DFT results

- Br/Pt(111) with 3.7 Br atoms nm⁻² adsorbed on the originally clean surface, removal of one surface atom as PtBr2(g), periodic surface cell, 0.80 nm² in area: rev-vdW-DF2//r2SCAN+rVV10 (remark: not checked against measurements; an upper bound; r2SCAN+rVV10's magnetism here may be an artefact) removal energy (at the easiest site found, with any ligands taken from the surface) 5.29 eV